Relaxed structures from a DFT study of an Al vacancy near the interface of pseudomorphic Al0.25Ga0.75N on GaN(0001)

They can include metastable forms and reference structures, such as a clean host or a free molecule. Learned potentials proposed many of the starting structures, and made any amorphous part.

A periodic cell (Al39Ga280N320, charge +3), relaxed in HSE06:
639
Lattice="12.7344 11.0283 0 -12.7344 11.0283 0 0 0 25.7721" pbc="T T T"
N 6.199 6.871 0.227
N -0.004 1.835 0.707
N 4.734 4.513 0.733
N -4.782 4.595 0.705
N -1.592 4.598 0.708
N 1.578 4.587 0.72
N -6.374 7.348 0.661
N -3.191 7.352 0.706
N -0.016 7.353 0.665
N 3.126 7.367 0.745
N -11.153 10.094 0.704
N -7.969 10.094 0.706
N -4.778 10.099 0.706
N -1.598 10.103 0.707
N 1.585 10.114 0.713
N 4.738 10.124 0.702
N 7.968 10.126 0.698
N 11.127 10.104 0.699
N -9.567 12.835 0.663
N -6.375 12.844 0.706
N -3.188 12.852 0.657
N -0.012 12.869 0.706
N 3.159 12.883 0.661
N 6.36 12.871 0.703
N 9.562 12.88 0.66
N -4.782 15.561 0.704
N -1.604 15.617 0.708
N 1.575 15.627 0.704
N 4.768 15.624 0.704
N -3.212 18.386 0.672
N -0.022 18.376 0.653
N 3.173 18.377 0.704
Ga -4.764 17.404 1.245
Ga -3.186 3.688 1.337
Ga 4.607 6.341 1.343
Ga -4.787 6.436 1.334
Ga -1.603 6.437 1.339
Ga -6.373 9.173 1.337
Ga -0.009 9.184 1.341
Ga -11.156 11.928 1.342
Ga -7.982 11.921 1.346
Ga -4.773 11.925 1.345
Ga -1.593 11.933 1.341
Ga 1.584 11.955 1.34
Ga 4.738 12.008 1.332
Ga 7.979 12.014 1.333
Ga 11.136 11.958 1.341
Ga 3.174 14.714 1.336
Ga 6.361 14.717 1.344
Ga 1.585 17.462 1.338
Ga 4.775 17.463 1.334
Ga -0.007 20.211 1.338
Ga 3.123 3.611 1.365
Ga -0.02 3.67 1.356
Ga 1.529 6.424 1.36
Ga -9.559 9.18 1.351
Ga -3.187 9.181 1.351
Ga 3.155 9.208 1.377
Ga 9.54 9.226 1.371
Ga 6.349 9.529 1.415
Ga -6.408 14.648 1.393
Ga -3.15 14.654 1.367
Ga 0.006 14.696 1.354
Ga -1.57 17.44 1.355
N -4.815 17.468 3.185
N -3.192 3.674 3.29
N -0.012 3.67 3.303
N 3.166 3.663 3.304
N -4.785 6.434 3.289
N -1.598 6.433 3.293
N 1.576 6.427 3.303
N 4.764 6.428 3.256
N -9.561 9.187 3.297
N -6.375 9.186 3.29
N -3.19 9.189 3.299
N -0.008 9.187 3.293
N 3.172 9.192 3.312
N 6.355 9.194 3.273
N 9.539 9.187 3.295
N -11.152 11.941 3.292
N -7.971 11.943 3.294
N -4.781 11.946 3.292
N -1.603 11.949 3.291
N 7.953 11.949 3.284
N 11.131 11.943 3.29
N 1.584 11.95 3.292
N 4.764 11.951 3.285
N -6.38 14.695 3.309
N -3.195 14.701 3.295
N -0.012 14.706 3.297
N 3.173 14.706 3.289
N 6.359 14.705 3.294
N -1.612 17.461 3.284
N 1.574 17.463 3.288
N 4.767 17.463 3.288
N -0.013 20.212 3.286
Ga -0.009 1.833 3.94
Ga -4.783 4.598 3.933
Ga -1.603 4.596 3.938
Ga 1.573 4.588 3.949
Ga 4.755 4.58 3.944
Ga -6.375 7.349 3.936
Ga -3.194 7.349 3.936
Ga 6.347 7.345 3.91
Ga -0.017 7.353 3.947
Ga 3.159 7.354 3.941
Ga -11.151 10.103 3.937
Ga -7.966 10.1 3.937
Ga -4.784 10.101 3.937
Ga -1.601 10.107 3.938
Ga 1.57 10.116 3.944
Ga 11.143 10.111 3.94
Ga -6.376 12.845 3.949
Ga -3.193 12.855 3.948
Ga -0.01 12.865 3.939
Ga 3.17 12.874 3.94
Ga 6.358 12.874 3.935
Ga 9.547 12.873 3.941
Ga -4.789 15.622 3.921
Ga -1.597 15.619 3.944
Ga 1.584 15.625 3.937
Ga 4.767 15.626 3.933
Ga -3.206 18.376 3.916
Ga -0.009 18.381 3.941
Ga 3.175 18.377 3.934
Ga 4.74 10.127 3.955
Ga 7.968 10.125 3.952
Ga -9.563 12.851 3.951
N -0.008 1.834 5.888
N -4.782 4.594 5.884
N -1.599 4.594 5.888
N 1.584 4.593 5.894
N 4.766 4.597 5.883
N 3.179 7.35 5.883
N -6.375 7.351 5.886
N -3.19 7.351 5.887
N -0.007 7.353 5.893
N 6.358 7.352 5.852
N -11.153 10.106 5.886
N -7.966 10.108 5.887
N -4.783 10.109 5.887
N -1.599 10.111 5.888
N 1.584 10.11 5.891
N 4.769 10.109 5.889
N 7.949 10.108 5.884
N 11.132 10.105 5.885
N -9.558 12.863 5.894
N -6.374 12.865 5.891
N -3.193 12.868 5.891
N -0.009 12.867 5.887
N 3.176 12.866 5.887
N 6.36 12.865 5.883
N 9.543 12.864 5.887
N -4.785 15.632 5.865
N -1.602 15.624 5.885
N 1.582 15.623 5.885
N 4.767 15.623 5.884
N -3.204 18.375 5.861
N -0.014 18.378 5.885
N 3.173 18.378 5.884
Ga -3.191 3.678 6.529
Ga -0.01 3.673 6.533
Ga 3.173 3.672 6.534
Ga -4.782 6.433 6.527
Ga -1.601 6.432 6.532
Ga 1.582 6.431 6.533
Ga 4.767 6.433 6.527
Ga -9.558 9.187 6.529
Ga -6.374 9.188 6.529
Ga -3.191 9.189 6.53
Ga -0.01 9.191 6.534
Ga 3.172 9.189 6.533
Ga 6.358 9.188 6.527
Ga 9.544 9.185 6.526
Ga -11.152 11.943 6.533
Ga -7.966 11.942 6.535
Ga -4.782 11.943 6.534
Ga -1.598 11.946 6.532
Ga 1.584 11.949 6.532
Ga 11.135 11.946 6.531
Ga 4.769 11.953 6.532
Ga 7.951 11.952 6.532
Ga -6.374 14.703 6.526
Ga -3.194 14.706 6.527
Ga -0.006 14.704 6.531
Ga 3.177 14.707 6.528
Ga 6.36 14.707 6.527
Ga -4.788 17.462 6.526
Ga -1.605 17.461 6.525
Ga 1.584 17.46 6.528
Ga 4.768 17.461 6.526
Ga -0.007 20.217 6.531
N -3.188 3.675 8.479
N -0.005 3.675 8.485
N 3.181 3.677 8.482
N -4.78 6.433 8.478
N -1.596 6.433 8.481
N 1.589 6.433 8.481
N 4.773 6.434 8.475
N -9.556 9.19 8.481
N -6.372 9.191 8.48
N -3.188 9.191 8.483
N -0.005 9.191 8.482
N 3.179 9.189 8.482
N 6.362 9.187 8.473
N 9.544 9.187 8.476
N -11.148 11.946 8.482
N -7.963 11.947 8.483
N -4.781 11.948 8.483
N -1.597 11.948 8.482
N 1.586 11.948 8.481
N 4.771 11.946 8.479
N 7.953 11.945 8.479
N 11.137 11.945 8.48
N -6.371 14.706 8.478
N -3.193 14.707 8.476
N -0.008 14.706 8.482
N 3.178 14.705 8.478
N 6.362 14.703 8.479
N -4.784 17.462 8.472
N -1.602 17.463 8.474
N 1.584 17.462 8.478
N 4.77 17.461 8.477
N -0.006 20.218 8.479
Ga -0.005 1.836 9.122
Ga -4.779 4.596 9.118
Ga -1.598 4.596 9.121
Ga 1.588 4.595 9.122
Ga 4.771 4.596 9.122
Ga -6.372 7.351 9.116
Ga -3.188 7.351 9.12
Ga -0.005 7.352 9.12
Ga 3.179 7.35 9.122
Ga 6.362 7.352 9.122
Ga -11.148 10.109 9.121
Ga -7.962 10.108 9.121
Ga -4.781 10.108 9.121
Ga -1.596 10.11 9.122
Ga 1.585 10.111 9.122
Ga 4.772 10.11 9.12
Ga 7.953 10.109 9.119
Ga 11.138 10.109 9.12
Ga -9.555 12.865 9.12
Ga -6.372 12.865 9.122
Ga -3.189 12.867 9.119
Ga -0.005 12.865 9.121
Ga 3.178 12.867 9.118
Ga 6.362 12.866 9.12
Ga 9.546 12.867 9.117
Ga -4.78 15.625 9.122
Ga -1.6 15.625 9.119
Ga 1.588 15.624 9.119
Ga 4.77 15.624 9.118
Ga -3.191 18.378 9.121
Ga -0.007 18.38 9.116
Ga 3.179 18.379 9.118
N -0.002 1.836 11.075
N -4.775 4.597 11.072
N -1.595 4.597 11.075
N 1.593 4.597 11.076
N 4.772 4.598 11.077
N -3.185 7.35 11.074
N 3.184 7.349 11.076
N -6.369 7.353 11.067
N -0.001 7.353 11.07
N 6.366 7.352 11.072
N -11.147 10.111 11.074
N -7.959 10.112 11.075
N -4.779 10.112 11.075
N -1.591 10.111 11.076
N 1.588 10.111 11.075
N 4.777 10.11 11.074
N 7.954 10.109 11.074
N 11.141 10.11 11.074
N -9.553 12.868 11.071
N -6.369 12.867 11.077
N -3.186 12.869 11.071
N -0.002 12.864 11.075
N 3.181 12.866 11.068
N 6.365 12.864 11.072
N 9.549 12.867 11.068
N -4.776 15.627 11.077
N -1.598 15.626 11.075
N 1.591 15.625 11.073
N 4.771 15.625 11.072
N -3.188 18.377 11.076
N -0.005 18.38 11.068
N 3.181 18.378 11.072
Ga -3.185 3.675 11.711
Ga -0.002 3.677 11.702
Ga 3.181 3.675 11.714
Ga -4.779 6.435 11.711
Ga -1.591 6.435 11.713
Ga 1.588 6.435 11.714
Ga 4.776 6.435 11.718
Ga -9.552 9.19 11.7
Ga -6.369 9.187 11.712
Ga -3.185 9.19 11.702
Ga -0.001 9.188 11.714
Ga 3.182 9.191 11.702
Ga 6.365 9.188 11.716
Ga 9.549 9.19 11.702
Ga -11.142 11.949 11.713
Ga -7.963 11.949 11.713
Ga -4.775 11.948 11.713
Ga -1.595 11.948 11.713
Ga 1.592 11.948 11.713
Ga 4.772 11.949 11.711
Ga 11.139 11.95 11.711
Ga 7.959 11.95 11.71
Ga -6.369 14.705 11.706
Ga -3.187 14.703 11.715
Ga -0.001 14.704 11.7
Ga 3.182 14.703 11.71
Ga 6.366 14.706 11.698
Ga -4.78 17.463 11.718
Ga -1.592 17.463 11.713
Ga 1.588 17.463 11.71
Ga 4.776 17.463 11.71
Ga -0.002 20.217 11.71
N -9.55 9.191 13.648
N -3.182 9.191 13.65
N 3.184 9.191 13.65
N 0.001 14.704 13.649
N 6.368 14.706 13.646
N -3.182 3.644 13.671
N 3.185 3.644 13.677
N 0.003 3.679 13.651
N -4.804 6.452 13.671
N -1.559 6.452 13.674
N 1.564 6.452 13.676
N 4.808 6.452 13.681
N -6.366 9.156 13.672
N 0.002 9.156 13.675
N 6.368 9.155 13.678
N 9.552 9.19 13.653
N -11.111 11.967 13.674
N -7.988 11.966 13.675
N -4.745 11.965 13.675
N -1.621 11.965 13.674
N 1.623 11.964 13.673
N 4.746 11.965 13.671
N 7.99 11.967 13.67
N 11.114 11.967 13.671
N -6.365 14.707 13.658
N -3.186 14.671 13.68
N 3.184 14.67 13.67
N -4.805 17.479 13.684
N -1.563 17.48 13.678
N 1.563 17.479 13.671
N 4.807 17.48 13.67
N 0.001 20.185 13.671
Ga 0.002 1.843 14.285
Ga -4.776 4.596 14.284
Ga -1.589 4.597 14.287
Ga 1.592 4.597 14.291
Ga 4.776 4.595 14.289
Al -6.365 7.352 14.271
Ga -3.182 7.354 14.286
Al 0.002 7.353 14.276
Ga 3.183 7.357 14.289
Al 6.368 7.354 14.281
Ga -11.138 10.11 14.284
Ga -7.959 10.108 14.284
Ga -4.772 10.107 14.285
Ga -1.591 10.107 14.287
Ga 1.595 10.109 14.289
Ga 4.772 10.112 14.286
Ga 7.961 10.114 14.283
Ga 11.145 10.113 14.282
Al -9.549 12.868 14.275
Ga -6.366 12.866 14.287
Al -3.182 12.863 14.272
Ga 0.002 12.867 14.285
Al 3.184 12.868 14.271
Ga 6.368 12.871 14.283
Al 9.552 12.87 14.27
Ga -4.777 15.624 14.294
Ga -1.587 15.622 14.283
Ga 1.593 15.623 14.283
Ga 4.779 15.624 14.283
Ga -3.183 18.384 14.29
Al 0.004 18.383 14.269
Ga 3.186 18.383 14.283
N 0.005 1.878 16.245
N -4.802 4.58 16.242
N -1.556 4.581 16.245
N -6.363 7.353 16.167
N -3.178 7.387 16.245
N 0.008 7.352 16.175
N 3.188 7.389 16.25
N 6.373 7.353 16.189
N -11.108 10.095 16.244
N -7.985 10.092 16.244
N -4.741 10.091 16.245
N -1.617 10.09 16.246
N 1.628 10.091 16.249
N 4.745 10.095 16.245
N 7.993 10.098 16.242
N 11.119 10.097 16.241
N -9.546 12.871 16.175
N -6.364 12.901 16.25
N -3.18 12.863 16.172
N 0.004 12.9 16.245
N 3.185 12.868 16.168
N 6.369 12.905 16.24
N 9.556 12.871 16.166
N -1.556 15.605 16.246
N 1.565 15.607 16.243
N 4.809 15.607 16.241
N 0.007 18.383 16.168
N 3.188 18.416 16.242
N 1.568 4.582 16.253
N 4.808 4.58 16.253
N -4.803 15.609 16.27
N -3.182 18.416 16.264
Ga -3.18 3.674 16.84
Al 0.004 3.681 16.84
Ga 3.185 3.67 16.85
Ga -4.778 6.438 16.841
Ga -1.579 6.439 16.845
Ga 4.777 6.437 16.842
Al -9.546 9.19 16.836
Ga -6.363 9.18 16.84
Al -3.179 9.188 16.839
Ga 0.006 9.182 16.846
Al 3.187 9.19 16.847
Ga 6.369 9.199 16.834
Al 9.557 9.206 16.827
Ga -7.965 11.948 16.841
Ga -4.765 11.946 16.841
Ga -1.591 11.946 16.841
Ga -11.133 11.954 16.841
Ga 1.605 11.95 16.843
Ga 4.771 11.958 16.84
Ga 7.969 11.963 16.837
Ga 11.14 11.96 16.838
Al -6.373 14.7 16.839
Ga -3.171 14.688 16.832
Al 0.01 14.701 16.836
Ga 3.189 14.698 16.84
Al 6.371 14.708 16.837
Ga -4.78 17.47 16.848
Ga -1.569 17.463 16.828
Ga 1.594 17.465 16.838
Ga 4.788 17.466 16.839
Ga 0.006 20.215 16.837
Ga 1.591 6.441 16.853
N 0.009 3.683 18.737
N -9.546 9.19 18.732
N -3.176 9.19 18.735
N 3.191 9.183 18.747
N 9.562 9.209 18.726
N -6.376 14.698 18.747
N 0.007 14.702 18.734
N 6.373 14.708 18.732
N -3.176 3.646 18.801
N 3.194 3.645 18.82
N -4.8 6.454 18.802
N -1.547 6.456 18.807
N 1.576 6.457 18.822
N 4.809 6.452 18.813
N -6.362 9.152 18.802
N 0.01 9.152 18.809
N 6.371 9.173 18.795
N -11.104 11.97 18.804
N -7.989 11.963 18.806
N -4.739 11.964 18.806
N -1.615 11.961 18.805
N 1.632 11.963 18.805
N 4.748 11.974 18.799
N 7.997 11.977 18.796
N 11.118 11.976 18.8
N -3.17 14.657 18.806
N 3.189 14.669 18.8
N -1.539 17.477 18.8
N 1.569 17.48 18.801
N 4.815 17.481 18.8
N 0.007 20.185 18.801
N -4.8 17.484 18.873
Ga -4.776 15.572 19.347
Ga -3.128 18.422 19.338
Ga 0.008 1.855 19.398
Ga -4.777 4.595 19.4
Ga -1.58 4.596 19.402
Ga 1.588 4.596 19.408
Ga 4.78 4.601 19.417
Al -6.36 7.35 19.399
Ga -3.176 7.358 19.401
Al 0.01 7.353 19.41
Ga 3.193 7.362 19.43
Al 6.334 7.392 19.367
Ga -11.126 10.109 19.396
Ga -7.96 10.098 19.397
Ga -4.763 10.096 19.399
Ga -1.59 10.098 19.401
Ga 1.606 10.105 19.408
Ga 4.767 10.123 19.406
Ga 7.97 10.127 19.394
Ga 11.154 10.125 19.393
Al -3.173 12.848 19.397
Al -9.546 12.866 19.401
Ga -6.367 12.854 19.399
Ga 0.01 12.868 19.399
Al 3.189 12.87 19.401
Ga 6.371 12.881 19.402
Al 9.556 12.878 19.397
Ga -1.568 15.614 19.391
Ga 1.596 15.619 19.397
Ga 4.788 15.621 19.399
Al 0.023 18.387 19.393
Ga 3.195 18.387 19.396
N -6.36 7.351 21.292
N 0.025 7.35 21.306
N 6.368 7.387 21.294
N 8.012 10.106 21.344
N -9.543 12.87 21.298
N -3.178 12.861 21.296
N 3.185 12.872 21.292
N 9.56 12.878 21.29
N 0.009 18.384 21.292
N 0.011 1.884 21.362
N -4.802 4.58 21.362
N -1.549 4.582 21.364
N 1.571 4.582 21.375
N 4.823 4.598 21.41
N -3.172 7.388 21.364
N 3.237 7.374 21.427
N -11.103 10.093 21.361
N -7.986 10.086 21.361
N -4.736 10.085 21.364
N -1.614 10.084 21.365
N 1.638 10.084 21.373
N 4.742 10.101 21.355
N 11.124 10.1 21.36
N -6.362 12.898 21.367
N 0.005 12.901 21.363
N 6.372 12.908 21.363
N -4.801 15.594 21.381
N -1.556 15.605 21.365
N 1.56 15.606 21.361
N 4.811 15.607 21.361
N -3.154 18.432 21.366
N 3.191 18.417 21.359
Ga -4.766 17.477 21.492
Al 9.556 9.227 21.939
Ga 11.141 11.971 21.949
Ga -3.158 14.678 21.94
Ga -1.554 17.459 21.936
Ga -3.178 3.679 21.961
Al 0.004 3.683 21.966
Ga 3.179 3.666 21.959
Ga -4.774 6.438 21.962
Ga -1.573 6.439 21.963
Ga 1.604 6.438 21.98
Ga 4.851 6.452 22.009
Al -9.546 9.186 21.96
Ga -6.362 9.174 21.96
Al -3.174 9.183 21.964
Ga 0.013 9.18 21.968
Al 3.203 9.198 21.98
Ga 6.38 9.241 22.016
Ga -7.969 11.937 21.954
Ga -4.762 11.935 21.956
Ga -1.583 11.937 21.955
Ga -11.135 11.952 21.957
Ga 1.611 11.95 21.961
Ga 4.771 11.961 21.969
Ga 7.974 11.969 21.964
Al -6.375 14.684 21.955
Al 0.014 14.697 21.961
Ga 3.19 14.698 21.96
Al 6.372 14.71 21.963
Ga 1.602 17.463 21.952
Ga 4.792 17.464 21.96
Ga 0.01 20.219 21.954
N 9.557 9.233 23.844
N 3.171 3.621 23.925
N -3.173 3.659 23.921
N 0.008 3.686 23.864
N -4.802 6.458 23.922
N -1.539 6.459 23.923
N 1.604 6.455 23.945
N -6.366 9.147 23.921
N 0.016 9.148 23.929
N -9.557 9.181 23.857
N -3.174 9.186 23.86
N 3.2 9.192 23.88
N 6.374 9.318 23.883
N -8.012 11.943 23.918
N -11.118 11.959 23.919
N -4.735 11.955 23.923
N -1.609 11.951 23.916
N 1.627 11.97 23.923
N 4.723 12.009 23.926
N 8.019 12.012 23.923
N 11.117 11.996 23.914
N -3.171 14.645 23.913
N -6.391 14.653 23.861
N -0.008 14.706 23.86
N 3.176 14.679 23.92
N 6.369 14.717 23.859
N -1.545 17.472 23.91
N 1.568 17.477 23.914
N 4.814 17.482 23.92
N -0.007 20.178 23.921
N 4.943 6.441 24.119
Ga 0.008 1.859 24.526
Ga -4.778 4.6 24.522
Ga -1.584 4.604 24.527
Ga 1.578 4.595 24.542
Al -6.362 7.346 24.533
Ga -3.176 7.351 24.525
Al 0.01 7.354 24.539
Ga -11.133 10.103 24.524
Ga -7.97 10.077 24.527
Ga -4.765 10.078 24.527
Ga -1.585 10.087 24.527
Ga 1.601 10.117 24.53
Ga 4.808 10.129 24.491
Ga 7.918 10.141 24.493
Ga 11.176 10.176 24.52
Al -9.57 12.835 24.538
Ga -6.39 12.765 24.533
Al -3.155 12.798 24.536
Ga 0.007 12.865 24.525
Al 3.176 12.885 24.529
Ga 6.366 12.882 24.508
Al 9.559 12.898 24.528
Ga -1.571 15.607 24.543
Ga 1.591 15.621 24.523
Ga 4.78 15.623 24.521
Al 0.057 18.387 24.53
Ga 3.196 18.379 24.523
Ga 4.747 4.452 24.588
Ga 3.167 7.411 24.594
Ga -4.797 15.224 24.634
Ga -2.861 18.605 24.612
N 6.162 6.677 24.754
